Simulation summary

OH adsorbed on hydroxylated rutile SnO2(110), with 4.7 terminal OH and 4.7 bridging OH per nm², coverage 0.78 per nm², intact | r²SCAN+rVV10 (remark: at best metastable, as a reacted form is lower in r2SCAN+rVV10) | shortest O(ads)–O(surf) bond 2.17 Å | shortest H-bond distance r(H···O), surface-donated 1.41 Å | largest change in oxygen-hydrogen bond length on adsorption -0.006 Å